HSE06 predicts that an oxygen-for-nitrogen substitution paired with an aluminum-for-boron substitution (O_N–Al_B) in h-boron nitride (at the measured lattice, charge 0, spin 1/2, about Cs symmetry, nucleus: B with 3 N at 1.44 to 1.45 Å, 2.51 Å from the atom with the most spin, mean of 2 alike) has a ¹¹B quadrupolar coupling constant CQ of 3.64 MHz, an electric field gradient asymmetry parameter of 0.04, a ∫(ρ↑ − ρ↓) dV over the atom's Voronoi cell of 0.012 electrons and a Np↑ − Np↓ in the atom's PAW sphere of 0.005 electrons.